Calculated properties

InMo₄GeC₂ (space group P6̄m2, No. 187) was studied in LDA, where its density of states within about 0.2 eV of the Fermi level equals 0.506 states/eV per atom.
Within HSE12s, layered MoLiO₂ (space group R3̄m, No. 166) is found to have a density of states within about 0.2 eV of the Fermi level of 0.189 states/eV per atom and a mean Fermi velocity of 8.152 10⁵ m/s.
FeRhCoSi (space group F-43m) (+2% uniaxial strain along [001]) was studied in rev-vdW-DF2, where its density of states within about 0.2 eV of the Fermi level equals 1.311 states/eV per atom, its mean Fermi velocity equals 2.101 10⁵ m/s, its spin polarisation near the Fermi level equals -66.48 %, its largest spin moment on one atom equals 2.773 μB, its energy relative to the unstrained cell equals -3.324 meV/atom and its uniaxial stress, positive in tension equals -3.401 GPa.
Within WC, Ag8In (space group I4/mmm) is found to have a density of states within about 0.2 eV of the Fermi level of 0.280 states/eV per atom.